{"formula": "OH-terminated amorphous SiO2 (4.1 OH nm⁻²)", "case": "reaction O-H* + HfCl4 → O-HfCl3* + HCl at a full inhibitor layer of (dimethylamino)dimethyl(3,3,3-trifluoropropyl)silane (bound by SiMe2(C2H4CF3)(NMe2) + H* → SiC5H10F3* + C2H7N; 2.1 per nm²), surface cell area 1.45 nm², p = 10 Pa", "xc": "transition-state theory on r2SCAN+rVV10", "remark": "not checked against measurements; one patch of a glass that a learned potential made; the slab has a lower form; with estimated vibrations", "Arrhenius activation energy of the reaction from the adsorbed state at 250 °C [eV]": 0.86, "lg(A/s⁻¹) for the forward reaction of the adsorbed reactant, T = 250 °C": 13.1, "log10 k_fwd (k_fwd in s⁻¹, adsorbed reactant) at 250 °C": 4.8, "log10(k_−1/s⁻¹) for the reverse step at 250 °C": 10.8, "log10 of the fraction of impinging molecules that react at 250 °C": -6.0}
{"formula": "OH-terminated amorphous HfO2 (6.7 OH nm⁻²)", "case": "reaction C6H15OSi* + H2O → C6H16OSi + OH* at a full inhibitor layer of butyl(dimethylamino)dimethylsilane (bound by SiMe2(nBu)(NMe2) + H* → SiC6H15* + C2H7N; 2.5 per nm²), surface cell area 1.19 nm², p = 10 Pa", "xc": "transition-state theory on optB88-vdW//r2SCAN+rVV10", "remark": "r2SCAN+rVV10 missed its lab check on layers' densities and losses; crowded by its periodic images; one patch of a glass that a learned potential made", "Arrhenius activation energy of the reaction from the adsorbed state at 250 °C [eV]": 0.59, "log10 k_fwd (k_fwd in s⁻¹, adsorbed reactant) at 250 °C": 7.5, "log10 of the fraction of impinging molecules that react at 250 °C": -4.9}